Computed values

Formula  Symmetry  System  experiment  Method  Remark  Result
TiOsRuSi  F-43m, no. 216  -  -  DFT (PBEsol)  -  volume 13.2 Å³ per atom
WMo<sub>2</sub>Se<sub>3</sub>Te<sub>3</sub>  -  neutral selenium-on-tellurium antisite defect (Se<sub>Te</sub>) (next to 2 Mo and 1 W) in a sheet, relative to the pure elements, supercell of 27 atoms  -  vdW-DF-C09  -  defect formation energy -0.79 eV
Ba<sub>3</sub>Au<sub>4</sub>  Immm, no. 71  -  -  DFT (PBEsol)  -  calculated band gap 0.00 eV
MoN (molybdenum mononitride)  Pm-3m, no. 221  -  MoN (hexagonal, ordered, P63mc): band gap 0 eV (a metal, no gap)  PBEsol+DMFT  -  calculated band gap 0.00 eV
Pt6AuGa  P4/mmm  neutral Pt vacancy (next to 4 Au and 8 Pt), 32-atom cell  -  GAM  -  density of states within about 0.4 eV of the Fermi level 0.900 states/eV per atom
Pb<sub>2</sub>CdS<sub>3</sub>  Immm, no. 71  (100)-oriented surface, 4.0-Å-thick slab  -  DFT (r2SCAN)  -  mean distance to the nearest neighbour 2.569 Å; distance between the film's outermost nuclei 2.605 Å; shortest distance between two atoms 2.449 Å
Ba2AuCu  R3m  (11-20) surface, 11.4 Å film  -  DFT (LDA)  -  density of states within about 0.2 eV of the Fermi level 0.691 states/eV per atom
BaRh2Zn  R-3m  (11-20) surface, 8.8 Å film  -  DFT (PBEsol)  -  work function 3.46 eV
InGa<sub>4</sub>AlP<sub>4</sub>Sb<sub>2</sub>  Cm, no. 8  -  -  SOGGA  -  energy of mixing from In5AlP4Sb2 and Ga5AlP4Sb2 in the Cm structure 7.580 meV/atom
CsLiCdO<sub>2</sub>  C2/m, no. 12  -  -  vdW-DF-C09  -  calculated band gap 1.60 eV
ordered In<sub>0.125</sub>Ga<sub>0.375</sub>Al<sub>0.5</sub>P  R3m, no. 160  neutral phosphorus vacancy (V<sub>P</sub>) (site 8 of 8), supercell size: 48 atoms  -  TASK  doubtful  net spin moment of the cell 1 μB
Y6AlTe2  P-62m  (10-10) surface, 14.2 Å film  -  DFT (LDA)  doubtful: it includes the strain energy of another functional's geometry  surface energy 0.84 J/m²
K<sub>2</sub>VBr<sub>6</sub>  -  film with its surfaces parallel to the (111) planes, about 12 Å thick, orientation given in the ordered crystal's axes, with rubidium in place of the outermost potassium  -  DFT (PBEsol)  -  net moment 0.11 μB per atom
Si2Se  -  sheet  -  SCAN  -  calculated widest gap near the Fermi level 0.305 eV; calculated gap between filled and empty levels 0.305 eV
La<sub>2</sub>Ir  P-3m1, no. 164  neutral lanthanum interstitial (La<sub>i</sub>), supercell of 27 atoms, under lanthanum-rich conditions  -  DFT (PBEsol)  -  defect formation energy 1.56 eV
AgCuF<sub>6</sub>  R-3, no. 148  -  -  PBEsol+SOC  doubtful: the run may have ended in a false, metastable or unconverged electronic or spin state  largest spin moment on one atom 0.001 μB
Ta2MoCo  P4/mmm  (110) surface, 4.5 Å film  -  DFT (PBEsol)  -  density of states within about 0.2 eV of the Fermi level 0.926 states/eV per atom
hexagonal Fe<sub>3</sub>Ge  -  (10-10)-oriented surface, 8.8-Å-thick slab  -  DFT (r2SCAN)  -  net moment 1.82 μB per atom
BaGaSbF  P4/nmm, no. 129  neutral nitrogen interstitial (N<sub>i</sub>), relative to the pure elements, supercell of 32 atoms  -  hybrid DFT (HSE06)  doubtful: it includes the strain energy of another functional's geometry  defect formation energy 1.05 eV
ordered Hf<sub>0.5</sub>Ti<sub>0.5</sub>VSe<sub>4</sub>  C2/m, no. 12  two-dimensional crystal, 1 layer thick  -  HSE06+D3(BJ)  -  calculated band gap 0.00 eV
ScHfCoZn  P4mm, no. 99  (110)-oriented surface, 4.5-Å-thick slab  -  DFT (r2SCAN)  -  work function 3.88 eV
Zr2Ta3Ge4  P21/c  (010) surface, 3.5 Å film  -  HSEsol  -  density of states within about 0.2 eV of the Fermi level 0.695 states/eV per atom
YCo<sub>2</sub>P<sub>2</sub>  P4/nmm, no. 129  cobalt-site ruthenium (Ru<sub>Co</sub>) (4-fold site), sublattice concentration 1/16  -  DFT (PBEsol)  -  density of states within about 0.4 eV of the Fermi level 0.504 states/eV per atom; spin polarisation near the Fermi level 4.01 %; largest spin moment on one atom 0.386 μB
Ca<sub>2</sub>MnBr<sub>6</sub>  -  bromine-site selenium (Se<sub>Br</sub>) (next to 2 Ca and 1 Mn) in a sheet, sublattice concentration 1/18  -  hybrid DFT (HSE06)  -  calculated widest gap near the Fermi level 2.672 eV; calculated gap between filled and empty levels 1.561 eV; net spin moment of the cell 14 μB; largest spin moment on one atom 4.584 μB